charge-compensated Pr-doped tetragonal ZrO$_{2}$ (P42/nmc) with Pr on 18.8% of cation sites and vacancies on 4.69% of O sites, zero pressure, one Zr$_{26}$Pr$_{6}$O$_{61}$ SQS by HSE (remark: not checked against measurements; the tetragonal cell is distorted, and is tetragonal only on average; nearer to cubic than to tetragonal; 4f levels left out) => computed band-gap energy (counting any defect levels) 5.30 eV
ruthenium monosilicide (Pm$\bar{3}$m), substitutional antimony impurity at the ruthenium site (Sb$_{Ru}$) by optB86b-vdW on r2SCAN geometries (remark: not checked against measurements; may not be converged with the cell's size) => solution energy of Sb relative to bulk Sb and bulk Ru 6.43 eV
adsorbed cyclo[CH(SiH)CHCHCHCH] → adsorbed cyclopentadienyl + adsorbed SiH on MoSi$_{2}$(110) in its tetragonal form, Mo/Si-terminated by harmonic transition-state theory on rev-vdW-DF2 (remark: this method missed its lab check on barriers) => log₁₀ of the forward rate constant k$_{f}$ (s⁻¹) at 200 °C 6.0, log₁₀ of the forward rate constant k$_{f}$ (s⁻¹) at 300 °C 7.4, log₁₀ of the forward rate constant k$_{f}$ (s⁻¹) at 400 °C 8.4, log10(k$_{rev}$/s⁻¹) at 300 °C, per site at unit coverages 7.6
otherwise H-covered Si(110), band of the Si-H stretch of SiH bonded to three Si (the lower in wavenumber of 2 such; one mode per cell) at the reacting site after the step SiH3CH3(g) → SiH3* + CH3* (at two bonded surface atoms (bare Si and bare Si)), 1.3 nm² cell by r2SCAN+rVV10 (remark: the product may have lower forms) => average interatomic distance in the bonds that stretch 1.496 Å, Cartesian harmonic force constant k coupling the two atoms along their bond 15.7 eV/Å²
monoclinic zirconium(IV) oxide, substitutional sulfur impurity at the oxygen site (S$_{O}$), charge +1, spin 1/2, on the O site with 3 Zr at a mean 2.09 Å, about C1 symmetry, nucleus: Zr with 6 O at 2.06 to 2.27 Å and 1 S at 2.45 Å, 2.45 Å from the atom with the most spin by r2SCAN on HSE06 geometries (remark: this charge is never the stable one; the isotropic part is numerically unsure by about 3 MHz; the isotropic part lacks core polarization; in a test radical the isotropic part was over 25% off the all-electron value) => a$_{iso}$(⁹¹Zr) -5.58 MHz
α-cristobalite SiO$_{2}$(101) with an F coverage of 4.9 nm⁻², etch step (*O)2SiF2 + F(g) → (*O)SiF3 + *O• (F• breaking the Si-O back bond, from the Si side; once the site has reacted with 1 HF), simulation cell with a 1.63 nm² cross-section parallel to the surface by HSE06-D3(BJ)//r2SCAN+rVV10 (remark: this method missed its lab check on barriers; a barrierless path may exist; a structure isn't fully relaxed; semilocal DFT tends to lower or remove radicals' barriers) => ΔE$_{TS}$ (relative to the separated reactants) 0.01 eV
a-HfO$_{2}$ with OH coverage of 6.7 nm⁻², Cl atom (bonded to W; accepting an H bond from O; one of 5 alike) of intact adsorbed WCl6, surface coverage 0.84 nm⁻² by r2SCAN ΔSCF on r2SCAN+rVV10 geometries (remark: its lab check passed, but had no case like this; one small patch, and a learned potential made the glass; at best metastable, as a reacted form is lower; a bond of the surface opens) => E$_{B}$(Cl 2p3/2) (adsorbate-free surface E$_{vac}$ = 0, calibrated to one experimental line) 202.65 eV
β-Si3N4(0001) with 6.0 NH2 and 6.0 NH per nm², after 4.0 exchanges per nm² of NH2 for F, one impact of a neutral 50 eV Ar atom, incident along the normal, aimed at a point 0.1 Å from the highest Si atom, on a line that passes 0.54 Å from H 0.8 Å above the top and 0.95 Å from N at the top, slab at 0 K, depths below the host's highest atom, negative above it by r2SCAN molecular dynamics (remark: one trajectory, not a mean) => depth z of the projectile 0.8 fs into the simulation -3.75 Å, depth z of the projectile 5 fs into the simulation -3.10 Å, depth z of the projectile 9.2 fs into the simulation -2.45 Å, depth z of the projectile 13.4 fs into the simulation -1.81 Å, depth z of the projectile 18 fs into the simulation -1.18 Å, depth z of the projectile 23.3 fs into the simulation -0.57 Å
Ni (Fm-3m), A step (close-packed, with a square microfacet) on the (111) surface, unreconstructed, one layer high, from the vicinal (335) surface with terraces 7.8 Å wide by RPBE on rescaled PBEsol geometries (remark: the same calculation in r2SCAN+rVV10 missed its lab check) => step energy per repeat unit along the edge 360 meV, formation energy per unit length of step edge 143.4 meV/Å
clean (110) surface of molybdenum, one impact of a neutral 5 eV Cl atom, arriving at 90° to the surface plane, directed at a point 0.1 Å from the highest molybdenum atom, line of approach 0.10 Å from top Mo and 1.47 Å from Mo 2.1 Å down from the top, target at 0 K by r2SCAN molecular dynamics (remark: not checked against measurements; one trajectory, not a mean) => lateral kinetic energy of the reflected Cl (as it comes clear) 0.15 eV
cubic yttrium sesquioxide, interstitial oxygen (O$_{i}$), μ$_{tot}$(q = 0) = 0 μB, μ$_{tot}$(q = -1) = 1 μB, q = 0 in a metastable atomic configuration by HISS (remark: one charge is never the lowest (negative U)) => mass-weighted atomic displacement between the relaxed 0 and -1 charge states 5.77 amu^½ Å, maximum atomic displacement between charge states 0 and -1 1.15 Å
amorphous oxide of Ga and Zn in the atomic ratio 1:2, O atom (bonded to 4 Zn; 2.96 Å from the defect) at interstitial H (charge -1; as H on metal; nearest metals Zn at 1.6 Å, Zn at 1.8 Å, Ga at 3.2 Å, Ga at 3.4 Å and Zn at 3.5 Å) by r²SCAN (remark: not checked against measurements; a learned potential made the glass; usually not the lowest form at this charge; includes a lasting rearrangement of the glass; without the cell's charged background, about 0.2 eV higher per unit of positive charge; with the core hole its sign may differ) => initial-state ΔBE(O 1s) vs. the O mean in the defect-free film -0.22 eV, O 1s binding energy shift in the initial-state approximation, relative to the same atom without the defect -0.47 eV
a single Ta adatom on Pt(111) under 3% of biaxial compression by GGA-PBEsol (remark: not checked against measurements) => hopping diffusion barrier E$_{hop}$ along the lowest-barrier direction 0.091 eV
4H-carborundum, phosphorus–scandium defect pair (P$_{Si}$–Sc$_{Si}$), 4H, q = +1, S = 1/2, Si(k)–Si(k) sites, approx. C1 symmetry by HSE => total net spin on carbon atoms 0.87 electrons, total net spin on phosphorus atoms 0.00 electrons, total net spin on scandium atoms 0.10 electrons, total net spin on silicon atoms 0.02 electrons
polar orthorhombic (Pca21) Hf0.5Zr0.5O2 with Ga on 12.5% of the cation sites and compensating vacancies on 3.12% of the O sites, (001) film at -2% biaxial strain, one quasi-random Hf14Zr14Ga4O62 cell, uniform polarization reversal with oxygen crossing the cation planes, through Pbcm by r²SCAN (remark: the same calculation in r2SCAN+rVV10 missed its lab check; includes an atom's hop to another site; real films switch at far lower fields) => intrinsic coercive field from the maximum slope of the switching path, forward 14.8 MV/cm, intrinsic E$_{c}$ from the steepest slope of the path (backward) 12.2 MV/cm
amorphous oxide of In and Ga in the atomic ratio 2:1, O atom (bonded to 1 In and 2 Ga; 2.54 Å from the defect) at interstitial H (charge +1; as a hydroxyl; nearest metals Ga at 2.4 Å, In at 2.6 Å, Ga at 2.8 Å, Ga at 2.9 Å and In at 3.0 Å) by r²SCAN (remark: such values missed their lab check; a learned potential made the glass) => nuclear quadrupole coupling constant C_Q of ¹⁷O 5.66 MHz, electric field gradient asymmetry parameter 0.38